With rVV10, we obtain for a nanosheet of trigonal AlPSiS (P3m1) (2-layer-thick film) (remark: doubtful) an ionization potential of 6.25 eV.
With PBEsol, we obtain for the tetragonal magnesium monosulfide (100) surface (P42/mnm) (10.2 Å thick) an ionization potential of 6.71 eV.
With HLE16, we obtain for the (001) surface of LaSbO4 (C2/c) (10.2 Å film) an ionization potential of 7.43 eV.
With HSE06+D3, we obtain for a sheet of HfSn3S4Se4 (Cm) (2 layers) an ionization potential of 6.81 eV.
With HSE12, we obtain for the monoclinic LaBiO4 (001) surface (C2/c) (6.2 Å thick) an ionization potential of 6.78 eV.
With PBEsol, we obtain for the monoclinic strontium tungsten oxide (010) surface (P2/c) (11.6 Å thick) an ionization potential of 6.87 eV.
With LDA, we obtain for the (100) surface of CdHg3ZnSe5 (Imm2) (8.5 Å film) an ionization potential of 5.48 eV.
With PBEsol, we obtain for the orthorhombic dibarium silicide (001) surface (Pnma) (19.9 Å thick) an ionization potential of 2.04 eV.
With HSE06, we obtain for the trigonal Rb2NaRhBr6 (10-10) surface (P-3m1) (12.7 Å thick) an ionization potential of 6.44 eV.
Calculations on the tetragonal CsKPdH2 (110) surface (I4mm) (6.0 Å thick) with HLE17 yield an ionization potential of 3.36 eV.
Calculations on the monoclinic GeSi2O6 (001) surface (C2/c) (9.0 Å thick) with PBEsol yield an ionization potential of 8.19 eV.
Calculations on the (010) surface of CsZnInP2 (C2/m) (6.2 Å film) with r2SCAN yield an ionization potential of 3.71 eV.
Calculations on the tetragonal ordered Mg0.2Zn0.8Se (100) surface (I-4) (4.5 Å thick) with HSE06 yield an ionization potential of 6.54 eV.
With HSE06+D3, we obtain for a sheet of PoHgSe2 (C2/m) (3 layers) an ionization potential of 5.32 eV.
Calculations on the wolframite-type scandium orthotantalate (110) surface (11.0 Å thick) with MS2 yield an ionization potential of 6.58 eV.
With HSE06, we obtain for the trigonal Hf2TiSiC4 (11-20) surface (P3m1) (5.1 Å thick) an ionization potential of 3.21 eV.
With HSE06, we obtain for the (11-20) surface of RbEuS2 (R-3m) (4.1 Å film) an ionization potential of 5.35 eV.
Calculations on the monoclinic Ag2HgSiS3Te (010) surface (Cm) (11.9 Å thick) with PBEsol yield an ionization potential of 5.65 eV.
With r2SCAN, we obtain for the monoclinic FrGaS2 (001) surface (C2/c) (10.9 Å thick) an ionization potential of 5.46 eV.
Calculations on the triclinic V2Se3 (010) surface (P-1) (13.2 Å thick) with HSE06 (remark: not the ground state; doubtful: this k-mesh is coarse for a metal) yield an ionization potential of 5.55 eV.
Calculations on the monoclinic Ca4O3F2 (001) surface (C2/m) (14.3 Å thick) with HSE06 yield an ionization potential of 6.07 eV.
Calculations on a (11-20) film of BaTiF6 (about 7 Å thick) with N12-SX yield an ionization potential of 10.93 eV.
Calculations on the rhombohedral magnesium hafnate (10-11) surface (R-3) (17.5 Å thick) with mTASK yield an ionization potential of 6.22 eV.
With r2SCAN, we obtain for the triclinic ZnVO3 (001) surface (P-1) (10.0 Å thick) an ionization potential of 5.45 eV.
Calculations on the cubic Cs2PoAt6 (111) surface (Fm-3m) (6.9 Å thick) with r2SCAN yield an ionization potential of 5.71 eV.
Calculations on the tetragonal MgCu2GeSe4 (100) surface (I-42m) (11.4 Å thick) with HISS yield an ionization potential of 6.88 eV.
Calculations on the hexagonal InAl2P2As (10-10) surface (P63mc) (10.4 Å thick) with HSE06 yield an ionization potential of 5.27 eV.
With LDA, we obtain for a sheet of CuC4NH3I (P-1) (1 layer) an ionization potential of 4.47 eV.
With HSE06, we obtain for the (110) surface of half-Heusler TiNiGe (F-43m) (11.9 Å film) an ionization potential of 4.32 eV.
Calculations on the (100) surface of CaGa2SiN4 (I-42m) (4.9 Å film) with HSE06 yield an ionization potential of 5.46 eV.
Calculations on the (100) surface of Ba2MgB2S6 (C2/m) (9.9 Å film) with PBEsol yield an ionization potential of 4.23 eV.
With HSE06, we obtain for the monoclinic Zr2CoS4 (010) surface (Cm) (3.6 Å thick) an ionization potential of 5.62 eV.